{"compound": "SrRh4P3", "space_group": "P4/mmm", "method": "BLYP", "formation energy [eV per atom]": -0.8}
{"compound": "tetragonal CoGe2Ni2W", "space_group": "P4mm", "method": "r2SCAN meta-GGA", "formation energy [eV per atom]": 0.0}
{"compound": "CaIrAlO6", "space_group": "P-31c", "method": "DFT (PBEsol)", "theoretical electronic band gap [eV]": 0.0}
{"compound": "monoclinic AlBGaSb3", "space_group": "Cc", "system": "ordering with P1 symmetry, 71% of pairs unlike", "method": "r2SCAN+D3(BJ)-ATM+SOC", "remark": "doubtful: it includes the strain energy of another functional's geometry", "ΔE relative to the Cm configuration [meV per atom]": -18.12}
{"compound": "trigonal LaMgNi2Sb2", "space_group": "P-3m1", "method": "r2SCAN meta-GGA", "near-Fermi-level density of states (DOS, window half-width ≈ 0.2 eV) [states/eV per atom]": 0.508}
{"compound": "C4H9NO4Se", "space_group": "Pc", "method": "r2SCAN+D3(BJ)", "unit-cell edge length a [Å]": 7.123, "cell length b [Å]": 4.849, "lattice parameter c [Å]": 12.03, "calculated density [g/cm^3]": 1.935, "avg. NN distance r_NN [Å]": 1.153, "lattice angle β of the conventional cell [°]": 117.8}
{"compound": "orthorhombic Ag2Al6MoNi", "space_group": "Amm2", "system": "-1% axial strain in the [100] direction", "method": "vdW-DF-cx", "near-Fermi-level density of states (DOS, window half-width ≈ 0.2 eV) [states/eV per atom]": 0.335}
{"compound": "tetragonal HfO6Sr2Ti", "space_group": "P4/mmm", "system": "at p = 5 GPa", "method": "WC", "V/N [Å^3/atom]": 13}
{"compound": "cubic Pd3Zr", "space_group": "Pm-3m", "system": "in the YPd3 lattice", "method": "SCAN", "near-Fermi-level density of states (DOS, window half-width ≈ 0.2 eV) [states/eV per atom]": 0.471, "avg. Fermi velocity v_F [10⁵ m/s]": 2.293}
{"compound": "Sc5PdGe4", "space_group": "P4/mmm", "method": "HSE06 hybrid DFT", "formation energy [eV per atom]": -0.7}
{"compound": "orthorhombic KLaO6Zr2", "space_group": "Amm2", "method": "HSEsol", "theoretical electronic band gap [eV]": 4.7}
{"compound": "orthorhombic selenium dioxide", "space_group": "P2_12_12_1", "system": "[100], [001] shear strain component = +2.4%", "method": "r2SCAN+D3(BJ)", "remark": "doubtful", "reciprocal of the direction-averaged inverse hole effective mass [m_e]": 4.565}